DFT results

Crystal & Symmetry & Case & Theory & Result \\
\hline
hexagonal WC & P-6m2 & +2.25% biaxial strain in the (10-10) plane, other dimensions held & PBEsol & nearest-neighbor distance averaged over all atoms 2.216 angstrom; minimum first-shell distance around C 2.216 angstrom; longest C–neighbour distance in the first coordination sphere 2.231 angstrom \\
rock-salt BaS & Fm-3m & +1.5% biaxial strain in the (111) plane, other dimensions held & PBEsol & nearest-neighbor distance averaged over all atoms 3.202 angstrom; minimum first-shell distance around Ba 3.202 angstrom; longest Ba–neighbour distance in the first coordination sphere 3.202 angstrom \\
stishovite (silica) & P4$_{2}$/mnm & +2% strain along the [100] axis, no transverse cell relaxation & PBEsol & nearest-neighbor distance averaged over all atoms 1.766 angstrom; minimum first-shell distance around Si 1.766 angstrom; longest Si–neighbour distance in the first coordination sphere 1.836 angstrom \\
B2PSb & R3m & +3% biaxial strain in the (0001) plane, other dimensions held & PBEsol & nearest-neighbor distance averaged over all atoms 2.060 angstrom; minimum first-shell distance around P 1.943 angstrom; longest P–neighbour distance in the first coordination sphere 2.139 angstrom \\
Pd2ZrSi2 & I4/mmm & on the lattice of Fe2ZrSi2 & PBEsol & nearest-neighbor distance averaged over all atoms 2.334 angstrom; mean distance d$_{avg}$ of the 4 nearest atoms from the Pd site 2.285 angstrom \\
trigonal B$_{2}$NP & P3m1 & +1.8% shear, axes [11$\bar{2}$0] and [1$\bar{1}$00] & PBEsol & nearest-neighbor distance averaged over all atoms 1.682 angstrom; minimum first-shell distance around B 1.591 angstrom; longest B–neighbour distance in the first coordination sphere 1.755 angstrom \\
NiSi2 & Fm-3m & -2.25% uniaxial strain along [001], other dimensions held & PBEsol & nearest-neighbor distance averaged over all atoms 2.316 angstrom; minimum first-shell distance around Si 2.316 angstrom; longest Si–neighbour distance in the first coordination sphere 2.316 angstrom \\
cubic TiNbMoAl & F$\bar{4}$3m & in the TiNbMoRu lattice & PBEsol & nearest-neighbor distance averaged over all atoms 2.705 angstrom; mean distance d$_{avg}$ of the 8 nearest atoms from the Al site 2.705 angstrom \\
2H-tin disulfide & P$\bar{3}$m1 & +1% biaxial strain in (0001), no Poisson relaxation & PBE+D3(BJ) & nearest-neighbor distance averaged over all atoms 2.597 angstrom; minimum first-shell distance around S 2.597 angstrom; longest S–neighbour distance in the first coordination sphere 2.597 angstrom \\
cubic ScCu$_{2}$Ga & Fm$\bar{3}$m & in the ScNi$_{2}$Ga lattice & PBEsol & nearest-neighbor distance averaged over all atoms 2.582 angstrom; mean distance d$_{avg}$ of the 8 nearest atoms from the Cu site 2.582 angstrom \\
cubic Pt$_{3}$In & Pm$\bar{3}$m & in the Ag$_{3}$In lattice & PBEsol & nearest-neighbor distance averaged over all atoms 2.926 angstrom; mean distance d$_{avg}$ of the 12 nearest atoms from the Pt site 2.926 angstrom \\
O3-NaRhO$_{2}$ & - & -4.5% biaxial strain in (0001), no Poisson relaxation & PBEsol & nearest-neighbor distance averaged over all atoms 2.084 angstrom; minimum first-shell distance around O 2.023 angstrom; longest O–neighbour distance in the first coordination sphere 2.023 angstrom \\
antifluorite lithium telluride & - & +2.4% strain along the [111] axis, no transverse cell relaxation & PBEsol & nearest-neighbor distance averaged over all atoms 2.805 angstrom; minimum first-shell distance around Li 2.805 angstrom; longest Li–neighbour distance in the first coordination sphere 2.844 angstrom \\
tetragonal LaRhSi$_{3}$ & I4mm & in the LaRhGe$_{3}$ lattice & PBEsol & nearest-neighbor distance averaged over all atoms 2.585 angstrom; average distance from the Si site to its first coordination shell 2.546 angstrom \\
tetragonal W$_{3}$Ti$_{2}$ & I4/mmm & in the W$_{3}$Mo$_{2}$ lattice & PBEsol & nearest-neighbor distance averaged over all atoms 2.688 angstrom; mean distance d$_{avg}$ of the 8 nearest atoms from the Ti site 2.750 angstrom \\
rhombohedral barium carbonate & R3m & +4.5% strain along the [0001] axis, no transverse cell relaxation & r2SCAN & nearest-neighbor distance averaged over all atoms 1.587 angstrom; minimum first-shell distance around O 1.295 angstrom; longest O–neighbour distance in the first coordination sphere 1.295 angstrom \\
tetragonal MgZnTe$_{2}$ & P$\bar{4}$m2 & -4.5% biaxial strain in (001), no Poisson relaxation & PBEsol & nearest-neighbor distance averaged over all atoms 2.600 angstrom; minimum first-shell distance around Mg 2.687 angstrom; longest Mg–neighbour distance in the first coordination sphere 2.687 angstrom \\
trigonal BaAlGeH & P3m1 & +1.6% strain along the [0001] axis, no transverse cell relaxation & PBEsol & nearest-neighbor distance averaged over all atoms 2.153 angstrom; minimum first-shell distance around H 1.745 angstrom; longest H–neighbour distance in the first coordination sphere 1.745 angstrom \\
LiIn & Pm-3m & on the lattice of LiAg & PBEsol & nearest-neighbor distance averaged over all atoms 2.693 angstrom; mean distance d$_{avg}$ of the 8 nearest atoms from the In site 2.693 angstrom \\
L10 titanium aluminide & - & +3% biaxial strain in (001), no Poisson relaxation & PBEsol & nearest-neighbor distance averaged over all atoms 2.868 angstrom; minimum first-shell distance around Al 2.868 angstrom; longest Al–neighbour distance in the first coordination sphere 2.878 angstrom \\
orthorhombic vanadium monoboride & Cmcm & in the MoB lattice & PBEsol & nearest-neighbor distance averaged over all atoms 2.075 angstrom; mean distance d$_{avg}$ of the 7 nearest atoms from the V site 2.344 angstrom \\
antifluorite magnesium stannide & - & in the Mg$_{2}$Pb lattice & PBEsol & nearest-neighbor distance averaged over all atoms 2.957 angstrom; mean distance d$_{avg}$ of the 8 nearest atoms from the Sn site 2.957 angstrom \\
cubic magnesium sulfide & Fm$\bar{3}$m & in the MgSe lattice & PBEsol & nearest-neighbor distance averaged over all atoms 2.722 angstrom; mean distance d$_{avg}$ of the 6 nearest atoms from the S site 2.722 angstrom \\
trigonal InAl$_{2}$As$_{3}$ & P3m1 & in the GaAl$_{2}$As$_{3}$ lattice & PBEsol & nearest-neighbor distance averaged over all atoms 2.424 angstrom; mean distance d$_{avg}$ of the 4 nearest atoms from the In site 2.533 angstrom \\